Calculated properties

r2SCAN+U predicts that monoclinic Mo$_{3}$Ba$_{2}$O$_{10}$ (space group C2/m) has a mean Bader charge (Ba) of 1.67 e, a mean Bader charge (Mo) of 2.71 e and a mean Bader charge (O) of -1.15 e.
r2SCAN gives orthorhombic PtNiCoTi (space group Pmmm) a states at the Fermi level per eV per atom of its element (Ti 3d) of 0.14, a states at the Fermi level per eV per atom of its element (Co 3d) of 0.54, a states at the Fermi level per eV per atom of its element (Ni 3d) of 0.26 and a states at the Fermi level per eV per atom of its element (Pt 5d) of 0.13.
r2SCAN+rVV10 gives monoclinic AcAgTlBr$_{5}$ (space group C2/c) an electrons per atom (filled shells, Tl 6s) of 2.0, a band centre from the valence band top (filled shells, Tl 6s) of -3.54 eV, an electrons per atom (filled shells, Tl 6p) of 0.8, an electrons per atom (filled shells, Ag 4d) of 9.9, a band centre from the valence band top (filled shells, Ag 4d) of -1.99 eV and an electrons per atom (filled shells, Ac 6d) of 1.6.
r2SCAN+U gives triclinic Co$_{2}$GeO$_{3}$ (space group P-1) a bulk over shear modulus of 2.02, a longitudinal sound speed of 4.78 km/s, a transverse sound speed of 2.61 km/s, a mean sound speed of 2.91 km/s, a Debye temperature of 374 K and a minimum lattice thermal conductivity of 1.0 W/(m K).